## monoclinic HfO2, W–vacancy complex (W(Hf)–V(O)), charge 0, spin 1, on the O site with 4 Hf at a mean 2.20 Å, about C1 symmetry, nucleus: Hf with 7 O at 2.04 to 2.27 Å, 3.33 Å from the atom with the most spin
PBEsol on HSE06 geometries results
remark: hardly checked against measurements for such a metal; the isotropic part lacks core polarization
¹⁷⁷Hf Fermi contact hyperfine interaction: 6.53 MHz
¹⁷⁷Hf dipolar HFC A_dip (A∥ = A_iso + 2A_dip): 0.27 MHz